First-principles data

According to r2SCAN, La₄TaN₅ in #79 has a particle elongation (Gibbs–Wulff construction) of 1.09, a degree of flatness of the equilibrium particle shape of 1, a fraction of the Wulff shape covered by the predominant {hkl} family of 44.9 %, a mean specific surface energy of the Wulff polyhedron of 0.87 J/m², a formation energy E_f of 5 nm NPs of -1.375 eV per atom and an equilibrium crystal shape (ECS) sphericity Ψ of 0.91.
At the r2SCAN+D4 level, Sb₂Se in #164 shows a particle elongation (Gibbs–Wulff construction) of 1, a degree of flatness of the equilibrium particle shape of 2.34, a fraction of the Wulff shape covered by the predominant {hkl} family of 55 %, a mean specific surface energy of the Wulff polyhedron of 0.29 J/m², a formation energy E_f of 5 nm NPs of -0.054 eV per atom and an equilibrium crystal shape (ECS) sphericity Ψ of 0.78.
According to r2SCAN, Mn₄FeGa in #12 has a particle elongation (Gibbs–Wulff construction) of 1.06, a degree of flatness of the equilibrium particle shape of 1, a mean specific surface energy of the Wulff polyhedron of 1.78 J/m², a formation energy E_f of 5 nm NPs of 0.078 eV per atom and an equilibrium crystal shape (ECS) sphericity Ψ of 0.94.
At the r2SCAN level, YZrFe4 in F-43m shows a particle elongation (Gibbs–Wulff construction) of 1, a degree of flatness of the equilibrium particle shape of 1, a mean specific surface energy of the Wulff polyhedron of 1.912 J/m², a formation energy E_f of 5 nm NPs of 0.153 eV per atom and an equilibrium crystal shape (ECS) sphericity Ψ of 0.97.